DFT results

TbFe₂Si₂(101) slab in I4/mmm, terminated by a half layer of Tb over Fe by DFT-r2SCAN => surface energy 2.0 J/m²
1T-HfTe₂(0001) slab in P-3m1, terminated by Te over Hf by r2SCAN+rVV10 => surface energy 0.2 J/m²
BaAu₂(SO₄)₄(10-1) slab in C2/m, terminated by 2 O over 2 O and S₂O₂ by DFT-r2SCAN => surface energy 0.2 J/m²
Ca₂YAu₃(010) slab in Cmmm, terminated by Ca over Au by DFT-r2SCAN => surface energy 0.7 J/m²
Nb₅Bi(110) slab in Cmmm, terminated by a half layer of Bi over Nb by DFT-r2SCAN => surface energy 1.7 J/m²
Ba5Mo2O10 in Cc, (010) surface, ending in half a plane of Ba4O2 over O by r2SCAN+U => surface energy 0.7 J/m²
α-FeSO₄(112) slab, terminated by O over O by r2SCAN+U => surface energy 0.5 J/m²
CaMgSi₂O₆(110) slab in C2/c, terminated by O over Ca by DFT-r2SCAN => surface energy 0.9 J/m²
P(010) slab in Pmna, terminated by P over P by r2SCAN+rVV10 => surface energy 0.2 J/m²
In₈IrO₈(331) slab in Fm-3m, terminated by O over a half layer of In, O, 2 O, a half layer of In and Ir by DFT-r2SCAN => surface energy 0.7 J/m²
NdYbS3 in Cmcm, (011) surface, ending in S over S, S and Nd2Yb2 by DFT-r2SCAN => surface energy 0.6 J/m²
juangodoyite Na2Cu(CO3)2 in P21/c, (102) surface, ending in NaO over O by DFT-r2SCAN => surface energy 0.4 J/m²
BaZnF₄(010) slab in Cmc2₁, terminated by F over F and Ba by DFT-r2SCAN => surface energy 0.3 J/m²
Sr₂Ge₃O₈(110) slab in C2/m, terminated by O over O and SrGe by DFT-r2SCAN => surface energy 0.6 J/m²
ZrFeSi(101) slab in Pnma, terminated by ZrSi over Zr by DFT-r2SCAN => surface energy 2.2 J/m²
TmCuSi(10-12) slab in P6₃/mmc, terminated by CuSi over 2 Tm by DFT-r2SCAN => surface energy 1.4 J/m²
PtBi2 in Pbca, (001) surface, ending in Bi over Pt by r2SCAN+rVV10 => surface energy 0.9 J/m²
YCo₃O₆(010) slab in C2/m, terminated by CoO₂ over YCoO₂ by r2SCAN+U => surface energy 1.9 J/m²
GaAlP2 in I-42d, (110) surface, ending in GaAlP2 over GaAlP2 by DFT-r2SCAN => surface energy 1.0 J/m²
orthorhombic HgO(010) slab, terminated by HgO over HgO by r2SCAN+rVV10 => surface energy 0.4 J/m²
Li2AgPb in F-43m, (110) surface, ending in Li2AgPb over Li2AgPb by DFT-r2SCAN => surface energy 0.7 J/m²
BeSnAsP(010) slab in I2₁2₁2₁, terminated by As over a half layer of P and Be₂Sn₂ by DFT-r2SCAN => surface energy 0.9 J/m²
ZrCuSiAs-type LaMnAsO(102) slab in P4/nmm, terminated by MnO over As by DFT-r2SCAN => surface energy 0.8 J/m²
YSc₃(BO₃)₄(11-2) slab in P-1, terminated by 4 O over YSc₃B₄O₄ by DFT-r2SCAN => surface energy 0.9 J/m²